Computed values

Compound, Space group, System, Functional, Result
phenacite-type trigermanium tetranitride (0001) surface, -, 4.7 Å film, GGA-PBE, computed smallest direct gap 0.333 eV
Ge3SiO8, P2/m, "neutral Si-on-Ge antisite (site 2 of 2), 48-atom cell", GGA-PBE, computed widest gap near the Fermi level 1.914 eV; computed gap between filled and empty levels 1.914 eV